1. ErNiSi2 (Cmcm), (131) surface: RPBE energy of N2's fragments side by side in RPBE -1.11 eV, adsorption energy of whole N2 in RPBE -0.40 eV
2. EuCo2GeSi(001) surface (I4mm, tetragonal): RPBE energy of N2's fragments side by side in RPBE -1.88 eV, adsorption energy of whole N2 in RPBE -0.25 eV
3. LaRhGa(101) surface (Pnma, orthorhombic): RPBE (remark: on (101), nearest to Ga and Rh) energy of N2's fragments side by side in RPBE -0.37 eV
4. ErTaOs2(001) surface (P4/mmm, tetragonal): RPBE energy of N2's fragments side by side in RPBE -1.23 eV